Formula & Functional & Remark & Result \\
\hline
tetragonal GeO2 (100) covered by rhombohedral Bi4Se3 (0001) & r²SCAN+rVV10 & this method failed a lab check: work of separation & work of separation 0.323 J/m² \\
cubic ZnS (110) covered by cubic GaN (110) & r²SCAN+rVV10 & - & work of separation 0.869 J/m²; shortest distance across 2.03 Å; interface dipole -0.460 eV \\